DFT results

SCAN+rVV10 predicts that Nb4Mo3Pt [Pmmm] has a volume per atom of 16.4 Å³ per atom. SCAN gives TaVMoCu [F-43m] a volume per atom of 14.7 Å³ per atom.